PET-OMat-S (machine-learned potential) gives FeCoZn (P63/mmc) a bulk modulus B0 of 155 GPa.

r2SCAN predicts that CuGeO₃ (copper metagermanate) (R3c) has a D_calc of 6.420 g cm⁻³, an avg. NN distance rNN of 1.898 Å, an a-axis lattice constant of 5.000 Å, a lattice parameter c of 13.20 Å and a mean distance d_avg of the 3 nearest atoms from the Cu site of 2.018 Å. Experimentally, CuGeO3 (Pmma) has a density of 5.11 g/cm³.

PBEsol gives HfFeBC (P4/nmm) (biaxially strained by +3% in the (001) plane) (remark: not the ground state) a relative change in the (001) interplanar spacing of -1.653 %.

TASK gives magnesium scandium manganese sulfide (Mg₂Sc₂MnS₆) (C2/m) a net magnetization of 0.45 μB per atom.